DFT results

HSE06+D3(BJ)-ATM gives ScInCd2Al2O8 in Pm (at 12 GPa) a computed electronic band gap of 2.88 eV.

DFT-PBE gives Ru3Co in Immm a computed electronic band gap of 0.00 eV.

rev-vdW-DF2 predicts that ordered In0.5Al0.5P0.5As0.5 in Pm (+1.5% uniaxial strain along [010]) has a computed electronic band gap of 0.96 eV.

HSE06@PBE gives an isolated sheet of InS a computed electronic band gap of 2.41 eV.

PBE0@PBE gives BaBPF10 in P-62m a computed electronic band gap of 10.43 eV.

DFT-PBEsol predicts that CaZn5O6 in P3m1 has a computed electronic band gap of 0.83 eV.

DFT-PBE gives ordered SnS0.2Te0.8 in I4/mmm (-0.75% uniaxial strain along [001]) a computed electronic band gap of 0.00 eV.

rev-vdW-DF2 gives HfSnS3Se in Cm (+2% biaxial strain in the (001) plane) a computed electronic band gap of 0.00 eV.

WC gives Y5Pb3 in P63/mcm a computed electronic band gap of 0.00 eV.

Experiment gives HfSiO4 (amorphous) a band gap of 6.0 eV. HSE06@PBE gives HfSiO4 in C2 a computed electronic band gap of 6.22 eV.

DFT (r2SCAN) predicts that Mo2STe3 in P-3m1 (remark: doubtful: the gap is so narrow that the bands may be crossed or inverted) has a computed electronic band gap of 0.06 eV.

LDA+U predicts that Pb2TiSnO6 in I4/m has a computed electronic band gap of 2.29 eV.